{"formula": "cubic O3Y2", "case": "zirconium atom occupying an yttrium lattice site, substitutional site 8a, coordination number 6 with O ligands, mean bond length at the site 2.28 Å", "xc": "r2SCAN", "remark": "this charge state isn't settled", "distance from the Zr atom to its nearest neighbour, O (charge 0) [Å]": 2.22, "displacement of the Zr atom from the lattice site (charge 0) [Å]": 0.01}
{"formula": "amorphous In-Ga-Zn-O (In:Ga:Zn = 4:2:3)", "case": "O atom (bonded to 1 Ga and 2 Zn; 3.38 Å from the defect) at interstitial H (charge +1; as a hydroxyl; nearest metals Zn at 2.4 Å, In at 2.4 Å, In at 2.7 Å, In at 2.8 Å and In at 3.0 Å)", "xc": "HSE06 on r2SCAN geometries", "remark": "such values missed their lab check; a learned potential made the glass", "quadrupole coupling C_Q of ¹⁷O [MHz]": 4.87}
{"formula": "antipolar orthorhombic (Pbca) HfO2 with La on 12.5% of the cation sites and Ta on 12.5% of the cation sites", "case": "stress-free, one quasi-random Hf24La4Ta4O64 cell", "xc": "LDA", "remark": "not checked against measurements", "shortest edge of the pseudocubic cell [Å]": 5.021, "middle edge of the pseudocubic cell [Å]": 5.067, "longest edge of the pseudocubic cell [Å]": 5.214}
{"formula": "N on O's site with added F near the interface of amorphous Al2O3 on amorphous InGaZnO4", "case": "0.2 Å into the amorphous InGaZnO4 from interface 1", "xc": "HISS", "remark": "one site in one model; includes a wider rearrangement of the stack; its depth differs with its charge; not checked against measurements", "binding energy (positive if bound) relative to a free F atom (charge +4 before and after) [eV]": 5.35, "binding energy (positive if bound) relative to a free F atom (charge +3 before and after) [eV]": 4.30, "binding energy (positive if bound) relative to a free F atom (Fermi level at the VBM of amorphous InGaZnO4) [eV]": 5.35, "binding energy (positive if bound) relative to a free F atom (Fermi level at mid-gap of amorphous InGaZnO4) [eV]": 5.35}
{"formula": "gas-phase bond cleavage in SnF(OH)3⁻ yielding Sn(OH)3 + F⁻", "xc": "ωB97M-V//ωB97X-D3(BJ)", "remark": "not checked against measurements", "dissociation energy at 0 K [eV]": 2.85}
{"formula": "Mo(110) (clean) vs. a-SiO2 (4.1 OH nm⁻²)", "case": "initial uptake of tricarbonyl(trimethylenemethane)ruthenium after the inhibitor ethanol (100 Pa; a layer with a one-molecule gap in each cell wherever it stays), gas-phase precursor at a pressure of 10 Pa", "xc": "transition-state theory on optB88-vdW//r2SCAN+rVV10 (no better than guessing on published processes)", "remark": "r2SCAN+rVV10 missed its lab check on sticking probabilities; first steps on ideal surfaces, not a film's selectivity; one patch of a glass that a learned potential made; the limits are for a further step that takes 1 s or no time; the reference surface relaxed to a lower form; the slab has a lower form; this approach missed its lab check on selectivity; uptake on Mo(110) is rough", "lower limit of log10 of the uptake rate on Mo(110) over that on SiO2 (250 °C)": -6.4, "lower limit of log10 of the uptake rate on Mo(110) over that on SiO2 (350 °C)": -5.3, "upper limit of log10 of the uptake rate on Mo(110) over that on SiO2 (250 °C)": -4.2, "upper limit of log10 of the uptake rate on Mo(110) over that on SiO2 (350 °C)": -1.4}
{"formula": "A-type La2O3", "case": "yttrium atom occupying a lanthanum lattice site, energetically preferred configuration in each charge state", "xc": "DD-r2SCAN", "remark": "not checked against measurements", "lowest principal value of the elastic dipole (positive if it expands the crystal) (charge 0) [eV]": -6.8, "middle principal value of the elastic dipole (positive if it expands the crystal) (charge 0) [eV]": -6.8, "highest principal value of the elastic dipole (positive if it expands the crystal) (charge 0) [eV]": -4.6}
{"formula": "beta-N4Si3", "case": "oxygen in an interstitial position, charge +1, spin 1/2, about C1 symmetry, nucleus: O with 1 N at 1.30 Å and 1 Si at 1.66 Å, part of the defect, 1.3 Å from the atom with the most spin", "xc": "PBEsol on HSE06 geometries", "isotropic ¹⁷O hyperfine coupling a [MHz]": -43.9, "axial ¹⁷O hyperfine coupling b (A∥ = a + 2b) [MHz]": -36.2, "quadrupole coupling eQVzz/h of ¹⁷O [MHz]": -11.1, "net spin on the atom (in its Voronoi cell) [electrons]": 0.205}